According to WC, a thin film exposing the (100) face of Au8Ag3 (film thickness ~13 Å, {510}-oriented with respect to the parent cubic axes, Pt in place of the outermost Au) has a N(E) within ~0.2 eV of EF of 0.303 states/eV per atom.

According to v2-sregTM, the (101) surface of Sc2PdCu2 (space group I4/mmm) (9.6 Å film) has a N(E) within ~0.2 eV of EF of 0.696 states/eV per atom.

According to SG4, ZrNiSi2(001) surface (space group Cmcm) (d_slab = 13.4 Å) has a N(E) within ~0.2 eV of EF of 0.327 states/eV per atom.

According to DFT (LDA), the (010) surface of NiV2S4 (space group C2/m) (7.9 Å film) has a N(E) within ~0.2 eV of EF of 0.760 states/eV per atom.

According to r2SCAN+SOC, Nb6PtGa (space group I4/mmm) has a N(E) within ~0.2 eV of EF of 0.841 states/eV per atom.

At the DFT-PBEsol level, Y2IrNi(010) surface (space group Amm2) (d_slab = 11.6 Å) shows a N(E) within ~0.2 eV of EF of 0.744 states/eV per atom.

At the DFT-PBEsol level, Ti2WCu(110) surface (space group P4/mmm) (d_slab = 6.7 Å) shows a N(E) within ~0.2 eV of EF of 1.084 states/eV per atom.

According to DFT-PBEsol, Ce2O2S(11-20) surface (space group P-3m1) (d_slab = 5.9 Å) has a N(E) within ~0.2 eV of EF of 2.642 states/eV per atom, a spin polarisation of the electronic states near the Fermi level of 87.98 % and a largest local spin magnetic moment μ_spin of 0.713 μB.

At the DFT-HSE06 level, the (100) surface of Ir3Co (space group Imm2) (8.1 Å film) shows a N(E) within ~0.2 eV of EF of 0.514 states/eV per atom, a spin polarisation of the electronic states near the Fermi level of -10.76 % and a largest local spin magnetic moment μ_spin of 2.477 μB.

According to DFT-HSE06, La5Cu4Zn(101) surface (space group P4/mmm) (d_slab = 3.5 Å) has a N(E) within ~0.2 eV of EF of 0.965 states/eV per atom.

According to r2SCAN+SOC, MgTaGe (space group P4/nmm) has a N(E) within ~0.2 eV of EF of 0.370 states/eV per atom.

At the DFT-PBEsol level, VW3CN3(11-20) surface (space group P3m1) (d_slab = 5.7 Å) shows a N(E) within ~0.2 eV of EF of 0.557 states/eV per atom.